At the PBEsol level, HfTiCN (P2/m) shows a Debye temperature (elastic) of 671.0 K. At the r2SCAN level, rhombohedral Au3Na2KSbP (R3m) (+1.6% biaxial (0001) strain at constant perpendicular cell length) shows a calculated min. direct gap of 0.856 eV. At the r2SCAN level, hexagonal Ag2Cu3Sr (P6/mmm) shows a room-temperature resistivity of 10.4 micro-ohm cm. At the HISS level, orthorhombic FeNbTa (Imma) shows a lowest zone-center optical phonon frequency (negative if imaginary) of -53.71 cm⁻¹. At the LDA level, monoclinic LaBa3O4 (C2/m) (-4.5% biaxial (001) strain at constant perpendicular cell length) shows a density of states within about 0.2 eV of the Fermi energy of 0.209 states/eV per atom. At the r2SCAN level, monoclinic PdRb2AsP (P21/m) ((001)-plane biaxial strain: -1.2%) shows a maximum distance from P to its first-shell neighbors of 2.404 Å and a lattice strain perpendicular to the (001) planes of 1.418 %. According to PBEsol, monoclinic Al5Ni2Ru3 (P2/m) has a room-temperature resistivity of 6.7 micro-ohm cm. According to WC, cubic AgMo3 (Pm-3n) has a lowest zone-center optical phonon frequency (negative if imaginary) of 102.6 cm⁻¹. According to LDA, cubic AlNiP (F-43m) has a B_0 of 159 GPa. At the GW (G0W0@PBEsol) level, triclinic Tl2MgCaBr5Cl (P1) shows a calculated E_g of 5.37 eV. According to HSE06, Ba3Ag2Cd2As4 (P-3m1) has a Debye temperature (elastic) of 244.5 K. According to r2SCAN, orthorhombic VTaHf2C4 (Cmmm) has a density of states within about 0.2 eV of the Fermi energy of 0.398 states/eV per atom.